Simulation summary

## gas-phase dissociative ionization e⁻ + Pt(NH2)(acac) → Pt(acac)⁺ + NH2 + 2 e⁻, acac: acetylacetonato
PBE0-D3(BJ)//ωB97X-D3(BJ) results
remark: not checked against measurements
thermochemical threshold energy at 0 K: 10.54 eV